First-principles data

[DFT-PBEsol] intermetallic TaSn2 [P6422], (0001) slab, 12.3 Å slab: work function = 4.3 eV
[hybrid DFT (HSE06)] copper aluminum selenide (CuAl2Se4) [I-42m], (101) slab, 14.3 Å slab: work function = 6.2 eV
[DFT-PBEsol] Ir2PtNiAl4 [P4mm], (110) surface, 6.2 Å film: work function = 5.0 eV
[r2SCAN+D3(BJ)] Y4HfRh5 [P4/mmm], (110) surface, 7.0 Å film: work function = 3.7 eV
[DFT (r2SCAN)] yttrium zirconium arsenide (YZrAs) [I4/mmm], (100) slab, 4.0 Å slab: work function = 3.5 eV
[DFT (r2SCAN)] AuSn [Pnma], (100) surface, 8.7 Å film (remark: doubtful): work function = 4.4 eV
[DFT-PBEsol] intermetallic TiVMoCo [F-43m], (110) slab, 6.3 Å slab: work function = 4.6 eV
[hybrid DFT (HSE06)] CoPt5, (110) film, about 8 Å thick ({100} on the underlying cubic axes): work function = 5.4 eV
[hybrid DFT (HSE06)] intermetallic Sc3RhCu2, (10-10)-oriented film, around 8 Å thick, {211} surface in the parent cubic setting, substitutional Au on the outermost Cu sites: work function = 3.5 eV
[r2SCAN+SOC] RbCuTe3 [C2/c], (001) surface, 11.5 Å film: work function = 4.9 eV
[BEEF-vdW] hafnium gold zinc nitride (Hf4AuZnN2) [P-6m2], (11-20) slab, 8.0 Å slab: work function = 3.6 eV
[DFT (r2SCAN)] intermetallic LaY4Al2, (11-20)-oriented film, slab thickness of about 8 Å, surface indexed in the ordered cell: work function = 3.4 eV
[hybrid DFT (HSE06)] GeSiCSn [Pmm2], (100) slab, 9.0 Å slab: work function = 4.6 eV
[DFT (r2SCAN)] AlB2-type BaGa2, (11-20) slab, 8.7 Å slab: work function = 3.0 eV
[AM05] magnesium cobalt boride (MgCo2B2) [I4/mmm], (100) slab, 6.9 Å slab: work function = 4.1 eV
[DFT-PBEsol] intermetallic Ca2RhZn3, (10-10)-oriented film, around 9 Å in thickness, indices relative to the ordered structure's axes, outermost Ca exchanged for Y: work function = 3.1 eV
[r2SCAN+SOC] intermetallic TaTcIrAl [F-43m], (110) slab, 10.9 Å slab: work function = 4.7 eV
[hybrid DFT (HSE06)] barium ruthenium phosphide (BaRuP) [P4/nmm], (101) slab, 14.9 Å slab: work function = 3.2 eV
[hybrid DFT (HSE06)] intermetallic Sc3RuGa2Al3 [P-62m], (10-10) slab, 17.2 Å slab: work function = 3.6 eV
[GAM] ruthenium palladium arsenide (RuPdAs) [F-43m], (110) slab, 6.1 Å slab: work function = 4.6 eV
[DFT (r2SCAN)] Ag3SeF2 [Immm], (010) slab, 10.3 Å slab: work function = 5.3 eV
[DFT-PBEsol] europium carbide (EuC2) [I4/mmm], (100) slab, 3.8 Å slab (remark: doubtful): work function = 3.7 eV
[hybrid DFT (HSE06)] intermetallic NiAuSn2 [Pmmn], (010) slab, 9.0 Å slab: work function = 4.6 eV
[DFT-PBEsol] zirconium platinum germanide (ZrPtGe) [Pnma], (001) slab, 7.7 Å slab: work function = 4.0 eV
[HSEsol] strontium silver germanide (Sr2Ag2Ge) [C2/c], (010) slab, 6.0 Å slab: work function = 2.8 eV
[DFT (r2SCAN)] Mg2Sc2Cu [I4/mmm], (110) surface, 4.6 Å film: work function = 3.4 eV
[DFT-PBEsol] intermetallic Pt3Sn4 [C2/m], (001) slab, 16.2 Å slab: work function = 4.5 eV
[DFT (r2SCAN)] intermetallic Ta7Nb [I4/mmm], (100) slab, 11.6 Å slab: work function = 4.8 eV
[r2SCAN+SOC] intermetallic Pd8Cu [I4/mmm], (110) slab, 17.3 Å slab: work function = 5.1 eV
[mBEEF] magnesium yttrium telluride (MgY4Te5) [I4/m], (100) slab, 9.6 Å slab: work function = 3.2 eV
[DFT (r2SCAN)] intermetallic V3Ru2 [P4/mmm], (110) slab, 8.4 Å slab: work function = 4.7 eV
[DFT-PBEsol] intermetallic VW8 [I4/mmm], (100) slab, 4.7 Å slab: work function = 4.1 eV